ordered Hf0.25Zr0.75S1.5Se0.5 (R-3m, no. 166) / DFT-PBEsol / bulk modulus B: 41 GPa
Al4GaN2As3 (I-4m2, no. 119) / DFT-PBEsol / volume per atom: 16.8 Å³/atom
D019 SnV3, -1% (0001) biaxial strain / SG4 / electronic density of states near the Fermi level (within about 0.2 eV): 1.375 states/eV per atom / E(ε) − E(0): 2.975 meV per atom / mean in-plane stress (negative in compression): -3.000 GPa
Ruddlesden–Popper Ti3Sr4O10, +1.5% shear, axes [110] and [001] / DFT-HSE06 / calculated direct gap Eg,dir: 3.669 eV / E(ε) − E(0): 0.819 meV per atom / shear stress: 1.394 GPa
ordered Hf0.5Zr0.5TiAs (Cmmm, no. 65) / DFT-HSE06 (remark: doubtful: it includes the strain energy of another functional's geometry) / energy difference ΔE with respect to the I4mm ordered configuration: 0.086 meV per atom
TaLaN2O (Fmmm, no. 69), starting from the C2/m structure / DFT (LDA) / calculated VBM–CBM gap: 0.55 eV [measured: TaLaN2O (phase not stated): optical gap 2.0 eV (powder, diffuse reflectance onset)]
Cu7Mn (I4/mmm, no. 139), keeping the MnPt7 lattice / DFT-PBEsol / electronic density of states near the Fermi level (within about 0.4 eV): 0.447 states/eV per atom / maximum atom-resolved spin moment: 3.953 μ_B
Sn2Cu2U (P4/nmm, no. 129) / DFT-r2SCAN (remark: doubtful: it includes the strain energy of another functional's geometry) / enthalpy of formation: -0.11 eV per atom
Fe2LaSi2N (Cmmm, no. 65) / DFT-PBEsol (remark: not the ground state) / crystal density: 6.573 g/cm^3 / mean nearest-neighbor separation: 2.223 Å / unit-cell edge length a: 5.515 Å / unit-cell edge length b: 5.612 Å / length of lattice vector c: 5.237 Å / ⟨d⟩ from the Fe site to its 2 NNs: 1.967 Å
rock-salt ZnS / DFT-PBEsol / reflectance at 589 nm: 30.75 % / real refractive index (589 nm): 3.489 / extinction coefficient at 589 nm: 0.008 / real refractive index (193 nm): 1.466 / extinction coefficient at 193 nm: 2.413 [measured: ZnS (β, F-43m): refractive index 2.36 (single crystal, at 600 nm)]
Ga2O3 (Pnma, no. 62), +2.25% uniaxial strain parallel to [100] / r2SCAN+D3(BJ) / unit-cell edge length a: 5.689 Å / unit-cell edge length b: 2.904 Å / length of lattice vector c: 13.82 Å / crystal density: 5.453 g/cm^3 / mean nearest-neighbor separation: 1.875 Å / d_min(Ga–first shell): 1.851 Å [measured: unstrained Ga2O3 (α (corundum), R-3c): density 6.4762 g/cm³ (297 K, X-ray density)]
BaCdAsF (P4/nmm), -1.5% uniaxial strain along [001] / PET-MAD-S 1.6 (machine-learned potential) / volume per atom: 23.3 Å³/atom
Ba4SbTe2I (I4/mmm, no. 139) / DFT (LDA) / harmonic mean of the directional hole effective masses: 0.289 m0
CuAl8 (I4/mmm), -1% biaxial strain in the (001) plane / HSEsol / electronic density of states near the Fermi level (within about 0.2 eV): 0.279 states/eV per atom / E(ε) − E(0): 2.197 meV per atom / mean in-plane stress (negative in compression): -2.139 GPa
Co3Mn2Si (P6_3/mmc, no. 194), keeping the Ti2Co3Si lattice / MACE-MPA-0 (machine-learned potential) / bulk modulus B: 126 GPa
GaNb3N (Cmcm, no. 63) / DFT-r2SCAN / electronic density of states near the Fermi level (within about 0.2 eV): 0.466 states/eV per atom / G_VRH: 100.1 GPa / E_VRH: 260.7 GPa / Voigt-Reuss-Hill Poisson ratio ν_VRH: 0.302 / speed of sound (longitudinal, polycrystalline): 6.525 km s⁻¹ / speed of sound (shear waves, polycrystal): 3.474 km s⁻¹
InKP2S7 (C2, no. 5), external pressure of 2 GPa / r2SCANh / calculated direct gap Eg,dir: 3.181 eV
W3Ti2Si2C7 (R3m), at 6 GPa / DFT-r2SCAN / relative change in volume ΔV/V0: -2.620 %
PdIrLa (Imma, no. 74) / r2SCAN+SOC / electronic density of states near the Fermi level (within about 0.2 eV): 0.617 states/eV per atom
NbRu2Al (P4/mmm) / AM05 (remark: without LO-TO splitting) / highest optical phonon frequency at Γ: 377 cm⁻¹
NbGaO4 (C2/m, no. 12) / DFT-r2SCAN / electron effective mass m*: 1.77 m0
SnInAgTe4 (I-4, no. 82) / evGW0@r2SCAN / calculated VBM–CBM gap: 1.48 eV
NiPt9Ta2 (P4/mmm, no. 123) / DFT-r2SCAN / net spin moment: 0.12 μB/atom
ordered ScTe0.75Se0.25 (Pm-3m, no. 221), Imma-type order, 50% pairs of dissimilar atoms / DFT-r2SCAN / volume per atom: 24.4 Å³/atom